[DD-PBE0 on HSE06 geometries] gallium phosphide (GaP), defect pair of sulfur on the phosphorus site and sulfur on the phosphorus site (S_P–S_P), charge +1, spin 1/2, about C2v symmetry, nucleus: Ga with 2 P at 2.39 to 2.40 Å and 2 S at 2.53 Å, with the most spin (remark: this charge is never the stable one): ∫(ρ↑ − ρ↓) dV over the atom's Voronoi cell = 0.293 electrons
[HSE06 at r2SCAN's lattice] aluminum nitride (AlN), defect pair of a missing aluminum atom and silicon on the aluminum site (v_Al–Si_Al), charge 0, C1 symmetry, local vibrational mode: the only one, mainly a stretch of N-Si: ω_harm = 970 cm⁻¹
[rev-vdW-DF2] reaction Hf(CH3O)(MeCp)2(CH3)* + H* → Hf(CH3O)(MeCp)2* + CH4* on Si-terminated HfSi(210) (axes b < c < a): transition-state Hf–C bond length for the bond being broken = 2.46 Å, forming C-H bond distance at the TS = 1.43 Å, absolute value of the transition-state imaginary frequency, frozen slab = 1181 cm⁻¹, net charge on the adsorbate at the saddle point (Bader partitioning) = -0.12 e, ΔZPE‡ (forward) = -0.08 eV
[r2SCAN] SiO2 (P3121), (11-20) surface, α-quartz structure, 17.2 Å slab, relaxed in the 1×1 cell, a corrugated cut whose sides interlock by 1.41 Å, with O outermost on both sides, on one of the slab's two faces, for the O atom 2.36 Å below the outermost atom (remark: may depend on the slab's thickness; the slab may have begun to change phase, so it may depend on the thickness; the clean faces are a reconstruction, which may need heat to form): outward displacement from the ideal bulk position = -1.13 Å, magnitude of the lateral shift from the unrelaxed bulk position = 1.66 Å, Bader charge = -1.65 e, d_min(O-Si) = 1.646 Å
[r2SCAN+rVV10] GaN (10-10) slab with every top Ga bonded to one OH and every top N to one H, after swapping 4.1 OH/nm² for F, reaction OH(surface) + HF(g) → F(surface) + H2O(g), 0.99 nm² cell (remark: not checked against measurements): mean differential reaction energy over the range from zero to this coverage = -0.26 eV, interval-averaged reaction energy (coverage from 2.0/nm² to the current coverage) = -0.26 eV
[r2SCAN on HSE06 geometries] sapphire (alumina), defect pair of yttrium on the aluminum site and calcium on the aluminum site (Y_Al–Ca_Al), charge 0, spin 1/2, about C1 symmetry, nucleus: O with 2 Al at 1.84 to 1.91 Å, 1 Y at 2.10 Å and 1 Ca at 2.23 Å, 2.26 Å from the atom with the most spin (remark: the sign means little, as η is near 1): ¹⁷O quadrupole coupling constant = 4.58 MHz
[harmonic transition-state theory on optB88-vdW//rev-vdW-DF2] elementary step SiHCl3* → SiHCl2* + Cl* on the F-precovered (5.1 per nm²) Si-terminated PtSi(011) surface, axes b < a < c, 1.58 nm² cell (remark: the same calculation in rev-vdW-DF2 missed its lab check on clean surfaces' barriers): log10 of the rate constant of the forward reaction in s⁻¹ at 200 °C = -6.8, log10 of the rate constant of the forward reaction in s⁻¹ at 300 °C = -3.6, log10 of the rate constant of the forward reaction in s⁻¹ at 400 °C = -1.3, base-10 logarithm of the reaction probability per incident gas molecule at 300 °C, if not blocked by the layer = -15.9
[r2SCAN+rVV10] vacancy-compensated Lu-doped HfO2 (monoclinic, P21/c) with 6.25% Lu on cation sites and 1.56% vacancies on O sites, clamped to the polar phase's (111) plane at -2% biaxial strain, in its own lowest orientation, one quasi-random Hf30Lu2O63 cell (remark: not checked against measurements; the monoclinic phase is strongly distorted): ⟨ε^S⟩, static relative permittivity = 20.9, low-frequency clamped dielectric constant normal to the film, long axis at about 55° and twofold axis at about 55° to the normal, normal within its acute angle = 20.6, mean high-frequency relative permittivity = 4.53, smallest principal component of the clamped static dielectric tensor = 15.2, second-largest principal static permittivity at constant strain = 20.1, largest principal static dielectric constant at fixed strain = 27.4
[ωB97M-V with measured sublimation enthalpies] the reaction W(C6H6)2(g) + 6 HCHO(g) → W(s) + 6 C2H2(g) + 6 CO(g) + 6 H2(g) (remark: this method missed its lab check): 298 K reaction enthalpy = 10.31 eV
[r2SCAN] boron nitride (BN) (F-43m, #216), defect pair of an interstitial hydrogen atom and magnesium on the boron site (H_i–Mg_B), charge -2, Cs symmetry, local vibrational mode: the highest of 3, mainly a stretch of B-H: proportion of the vibrational mode's kinetic energy localised on the hydrogen of the defect = 0.96, fraction of the mode's kinetic energy on a B atom 1.16 Å from the defect's H atom = 0.03, angle between ⟨111⟩ and the displacement of the defect H atom = 16 degrees
[ωB97X-D3(BJ)] product complex of the gas-phase protolysis Rh(CH2CHCHCH2)Cp + PH3 → Rh(CH2CHCHCH2)(PH2) + CpH, singlet: H–C separation for the bond created by the reaction = 1.10 Å, Mayer bond order of the new H–C bond made by the reaction = 0.95
[r2SCAN] indium gallium oxide (amorphous, 3 In per 1 Ga), O atom (bonded to 2 In and 1 Ga; 2.88 Å from the defect) at an O vacancy with one H 2.3 Å away (charge -1; as H on metal; the missing O was bonded to 3 In; the metals nearest to the vacant site are In at 1.3 Å, In at 2.0 Å, In at 2.5 Å, In at 3.7 Å and In at 3.8 Å) (remark: not checked against measurements; a learned potential made the glass; the structure isn't a minimum in HSE06; it may ionize in a larger cell; metals trap two of the electrons, and in HSE06 such forms are almost never as stable as charge +1; without the cell's charged background, about 0.2 eV higher per unit of positive charge; with the core hole its sign may differ): O 1s binding energy shift in the initial-state approximation, relative to the O mean in the pristine film = -0.20 eV, initial-state O 1s core-level binding energy shift relative to the same atom in the defect-free structure = -0.03 eV
[DD-PBE0 on HSE06 geometries] monoclinic hafnium oxide (P2_1/c, #14), defect pair of yttrium on the hafnium site and niobium on the hafnium site (Y_Hf–Nb_Hf), charge -1, spin 1/2, about C1 symmetry, nucleus: Hf with 7 O at 2.04 to 2.24 Å, 3.4 Å from the atom with the most spin: ∫(ρ↑ − ρ↓) dV over the atom's Voronoi cell = 0.006 electrons
[RPBE//r2SCAN+rVV10] Cl adsorbed on clean Si(111)-2×2 (adatom and rest-atom structure), 1.3 atoms/nm², reaction Cl(g) → Cl(surface), 1.53 nm² cell (remark: r2SCAN+rVV10 missed its lab check on metals): mean differential reaction energy over the range from zero to this coverage = -3.57 eV
[rev-vdW-DF2] O in-diffusion saddle point at the (0001)-oriented Ti surface, 1.9 O atoms/nm², between its most stable site up to 2.15 Å deep and that 2.15 to 4.3 Å deep (remark: magnetic, but relaxed without spin): O vibrational frequency (lower of two transverse modes, frozen lattice) = 405 cm⁻¹, higher frequency of the two O modes orthogonal to the reaction coordinate in a rigid host = 549 cm⁻¹
[BEEF-vdW on rev-vdW-DF2 geometries] pristine Rh(111), ordered monolayer of the phosphonic acid C6H7O3P (R-PO(OH)2 → RPO3* + H2, R = phenyl) (remark: not checked against measurements; a small difference, which magnifies errors): grafting energy per additional molecule between grafting densities of 3.22 and 4.02 nm⁻² (negative = favourable) = -0.9 eV, grafting energy per additional molecule between grafting densities of 4.02 and 4.60 nm⁻² (negative = favourable) = 1.4 eV
[PBEsol on HSE06 geometries] tetragonal germanium dioxide, arsenic on the germanium site (As_Ge), charge 0, spin 1/2, about D2h symmetry, nucleus: Ge with 6 O at 1.87 to 1.92 Å, 2.9 Å from the atom with the most spin, mean of 2 alike (remark: this charge is never the stable one): ∫(ρ↑ − ρ↓) dV over the atom's Voronoi cell = 0.009 electrons
[r2SCAN+rVV10//rev-vdW-DF2] reaction Mo(Cp)* → Mo* + (Cp)* on Si-terminated Mo5Si3(110) (remark: this method puts whole depositions too far uphill): ΔE of reaction with adsorbates at infinite separation = 2.72 eV
[rev-vdW-DF2] bare wurtzite ZnO(10-10), ordered monolayer of the thiol C12H23F3S (R-SH → RS* + H*, R = 12,12,12-trifluorododecyl, H* on a surface anion), 2.98 molecules per nm², 1 per cell (remark: this kind of calculation missed its lab check; such tilts were far too large): chain tilt θt away from the perpendicular to the surface = 58 degrees
[TASK on r2SCAN+rVV10 geometries] 2H-phase MoTe2 (P63/mmc) with 2.08% Br-for-Te substitution (dopant concentration 5.4×10²⁰ cm⁻³), bulk layered crystal, periodic array of neutral dopants, at the undoped r2SCAN+rVV10 lattice, site symmetry m, no spin-orbit coupling (remark: not checked against measurements; another form is close in energy, and other methods may prefer it): total spin moment per impurity = 1 μ_B, magnetic moment of the bromine atom = 0.01 μ_B, magnetic moment on the atoms neighboring Br = 1.51 μ_B
[LAK on r2SCAN geometries] amorphous In-Zn oxide (In:Zn = 5:1), In atom (bonded to 5 O at 2.11 to 2.28 Å), defect-free, quenched sample 4 (remark: such values missed their lab check, which had only other elements; a learned potential made the glass): ¹¹⁵In quadrupolar coupling constant C_Q = 302 MHz
[HISS] missing O atom near the interface of amorphous Hf0.5Zr0.5O2 with amorphous SiO2, 0.3 Å into the amorphous Hf0.5Zr0.5O2 from interface 1 (remark: one site in one model; a lower structure may be missing; the same calculation in HSE06 missed its lab check): thermodynamic transition level ε(+2/0) relative to the valence band maximum of amorphous Hf0.5Zr0.5O2 = 3.82 eV
[HSE06 on r2SCAN geometries] indium zinc oxide (amorphous, 1 In per 2 Zn), O atom (bonded to 1 In and 3 Zn; 3.62 Å from the defect) at an O vacancy (charge 0; the missing O was bonded to 3 In and 2 Zn; nearest metals Zn at 1.6 Å, In at 1.9 Å, In at 2.4 Å, Zn at 2.4 Å and In at 2.7 Å) (remark: such values missed their lab check; a learned potential made the glass; includes a lasting rearrangement of the glass): oxygen-17 quadrupolar coupling C_Q = 3.43 MHz
[transition-state theory with Eckart tunneling on CCSD(T)//ωB97X-D3(BJ)] gas-phase proton-transfer reaction GaH(C2H5)2 + H2 → GaH2(C2H5) + C2H6 (remark: the same calculation in ωB97M-V missed its lab check on rates; its basis overbinds saddles with such heavy atoms, so the barrier is probably too low): log10(k∞/cm³ molecule⁻¹ s⁻¹) at 100 °C = -29.8, log10(k∞/cm³ molecule⁻¹ s⁻¹) at 200 °C = -26.2, log10(k∞/cm³ molecule⁻¹ s⁻¹) at 300 °C = -23.8, log10(k∞/cm³ molecule⁻¹ s⁻¹) at 400 °C = -22.1
[RPBE on r2SCAN+rVV10 geometries] shorted FeCAP made of (001)-oriented Pca21 ZrO2 and Mo(110) electrodes, 8 cation planes thick, bcc Mo strained to fit the film, abrupt single-domain model, polarization counted from cubic fluorite, with 1/2 H added for each outermost cation at its top interface, polarized away from the top interface (remark: not checked against measurements): E⊥ in the film (normal to the film plane, negative if opposing P) = -0.7 MV/cm
[r2SCAN+rVV10] Ge(100)-p(2×2) (clean, buckled dimers), band of the C-C stretch of CH3 bonded to C (mixed with the N-C stretch of CH2 bonded to C and N; the 3rd highest in wavenumber of 3 such; one mode per cell) at the reacting site after the step Hf(NEtMe)4 → Hf(NEtMe)3* + NEtMe*, 1.3 nm² cell (remark: the product may have lower forms): average interatomic distance in the bonds that stretch = 1.527 Å, longitudinal interatomic force constant (Cartesian IFC) of the bond = 16.9 eV/Å², participation of the named motion in the band = 37 %
[PBE0-D3(BJ) on r2SCAN+rVV10 geometries] a-Y2Si2O7, reaction Si-O + NH3 → Si-NH2 + H-O of one molecule with one Si-O bond, at one 1.61 Å bond picked for a low transition state, with the attacked Si bonded to 4 O, and the leaving O to 1 Si and 2 Y at angles of 120° and 130° to the bond (remark: a learned potential made the glass; the attacked bond doesn't fully break): calculated Γ–Γ gap of the periodic cell in the product configuration = 6.84 eV
[PBE0-D3(BJ) on r2SCAN+rVV10 geometries] amorphous SiOCN with 11% H (modelled as Si40O40N18C10H14), reaction Si-C + CH3OH → Si-OCH3 + H-C of one molecule with one Si-C bond, at one 1.84 Å bond picked as typical, with the attacked Si bonded to 1 O and 3 C, and the leaving C to 2 H and 2 Si at angles of 105°, 109° and 114° to the bond (remark: barely checked against measurements; the glass is a bond-switching model; probably about 0.2 eV too low, to judge by coupled cluster on molecules): barrier height ΔE‡ relative to the infinitely separated molecule and glass = 2.77 eV, Ea (from the molecule's lowest state next to the bond) = 3.57 eV
[r2SCAN] Ta4N3 (I4/mmm, #139), bismuth on the tantalum site (Bi_Ta), vacancy-ordered rock-salt structure, the lowest of the inequivalent sites: net Bader charge of bismuth = 0.24 e, Bi magnetic moment = 0 μ_B, V_rel = 11.9 Å^3, d_min(Bi-N) = 2.53 Å, d_min(Bi-Ta) = 2.74 Å
[HSE06] missing N atom near the interface of amorphous Al2O3 with amorphous Si3N4, 5.2 Å into the amorphous Si3N4 from interface 2, at a site bonded to 3 Si, Fermi level at the VBM of amorphous Si3N4, against N2 molecules (remark: one site in one model; not checked against measurements): defect formation energy in charge state +2 = 2.05 eV, defect formation energy in charge state +1 = 2.33 eV, defect formation energy in charge state 0 = 4.83 eV, defect formation energy in charge state -1 = 6.97 eV, defect formation energy in charge state -2 = 10.23 eV
[HSE06-D3(BJ)//r2SCAN+rVV10] GaF3(01-12) at its fivefold site, ligand transfer F* + BCl3 → Cl* + BFCl2, which hands Cl to a top Ga atom (originally bonded to 5 F; already with 2 Cl in place of as many F), 2.01 nm² cell (remark: not checked against measurements; other bonds change too): reaction energy from the separated reactants to the separated products = -0.08 eV, ΔE_rxn (separated reactants → adsorbed products, before desorption) = -0.76 eV, E_des of the gaseous product = 0.68 eV
[PBEsol] scandium trialuminide (Al3Sc) (Pm-3m, #221), Mg randomly substituted for Al, 12.0 per 100 lattice sites, or 16% of the Al sites: r.m.s. atomic displacement √⟨u²⟩ relative to the lattice sites = 0.05 Å, largest principal strain against the perfect crystal at equal volume, in any cell, uncertain by up to 2 points = 0.1 %